crystal & symmetry & case & method & remark & result \\
\hline
2H-niobium disulphide & - & Ga substituting for Nb, site fraction 1/8 & HSE12s & - & density of states N(E) averaged over approximately E_F ± 0.4 eV 0.328 states/eV per atom \\
Rh4Sc(110) & I4/m, no. 87 & 4.3 Å slab & rev-vdW-DF2 & - & density of states N(E) averaged over approximately E_F ± 0.2 eV 1.575 states/eV per atom \\
Mg2LaPt2 & I4/mmm & (100) surface, 10.2 Å film & N12 & doubtful & density of states N(E) averaged over approximately E_F ± 0.2 eV 0.408 states/eV per atom \\
Pb5STe4 & C2/m & - & PBEsol & - & θ_D from the mean sound velocity 189.5 K \\
Al5Ni2Co2Ir & P4mm, no. 99 & - & HSE06 & - & density of states N(E) averaged over approximately E_F ± 0.2 eV 0.238 states/eV per atom; spin polarisation near the Fermi level -4.35 %; maximum site-projected spin moment 1.274 Bohr magnetons \\
SnGeSi4 & P3m1, no. 156 & In substituting for Ge (next to 1 Ge and 3 Si), site fraction 1/6 & HSE06 & - & density of states N(E) averaged over approximately E_F ± 0.4 eV 0.072 states/eV per atom \\
Nb3Si2 & P4/mbm, no. 127 & Li substituting for Si, 6.25% Li doping & r2SCAN & - & density of states N(E) averaged over approximately E_F ± 0.4 eV 0.495 states/eV per atom \\
ScPd4Au & Cmmm & - & MVS & - & density of states N(E) averaged over approximately E_F ± 0.2 eV 0.326 states/eV per atom \\
Ni3In & P63/mmc & Pt substituting for Ni, 1 in 18 & r²SCAN+rVV10 & - & density of states N(E) averaged over approximately E_F ± 0.4 eV 0.810 states/eV per atom; spin polarisation near the Fermi level -43.62 %; maximum site-projected spin moment 0.388 Bohr magnetons \\
ordered W0.5Mo0.5S1.5Se0.5 & Pm, no. 6 & 2D slab, 2-layer-thick film & MACE-MPA-0+D3(BJ) (machine-learned potential) & - & cleaving energy 0.5 J m-2 \\
FeTi3 & C2/m, no. 12 & - & r2SCAN & - & density of states N(E) averaged over approximately E_F ± 0.4 eV 0.903 states/eV per atom \\
HfPt7 & I4/mmm & (100) surface, 9.9 Å film & PBEsol & - & density of states N(E) averaged over approximately E_F ± 0.2 eV 0.894 states/eV per atom \\
WNbCu6Te8 & P-4m2, no. 115 & neutral native Te interstitial, 32-atom supercell & PBEsol & - & density of states N(E) averaged over approximately E_F ± 0.4 eV 0.324 states/eV per atom \\
SnFr2I4 & - & slab model of the (100) surface, film thickness ~12 Å, plane indexed on the ordered lattice & SCAN+rVV10 & - & ionisation energy 4.7 eV \\
Al5Cr2Hf & C2/m, no. 12 & neutral Hf on the Al site (next to 8 Al and 4 Hf), 32-atom supercell & HSE06 & - & density of states N(E) averaged over approximately E_F ± 0.4 eV 0.412 states/eV per atom \\
Al2RhIr(110) & Fm-3m, no. 225 & 6.3 Å slab & sX-LDA & doubtful & density of states N(E) averaged over approximately E_F ± 0.2 eV 0.311 states/eV per atom \\